Calculated properties

[GGA-PBEsol] ordered Ba₀.₅Sr₁.₅MgAs₁.₅P₀.₅ [Cm, monoclinic] (remark: doubtful): orientationally averaged electronic relative permittivity ε_r,∞ = 8.962, polarization-averaged long-wavelength refractive index = 2.994
[GGA-PBEsol] InGa2AlN2P2 [Pm]: heat of formation = -0.3 eV atom⁻¹
[LC-ωPBE] K3VO4 [I-42m]: calculated direct band gap = 10.69 eV
[GGA-PBEsol] CsLi2N [P1]: theoretical density = 3.269 g cm⁻³, mean nearest-neighbour distance = 2.209 Å, lattice parameter a = 3.826 Å, lattice parameter b = 3.826 Å, length of lattice vector c = 5.586 Å, mean distance between the Li site and its first-shell neighbors = 1.901 Å
[r2SCAN meta-GGA] In2AlAs2Bi [Cm]: heat of formation = -0.3 eV atom⁻¹
[DFT-LDA] ordered In₀.₅Ga₀.₅S₀.₂₅Se₀.₇₅ [Cm, monoclinic]: cell volume per atom = 25 Å³/atom
[GGA-PBEsol] Ti₅MoN₆ [P3̄m1, trigonal]: lowest optical phonon frequency at Γ (imaginary shown as negative) = 110.3 cm^-1
[HSE06 hybrid DFT] ordered Zr₀.₅Ti₀.₅SSe [P3m1, trigonal]: calculated E_gap = 0.8 eV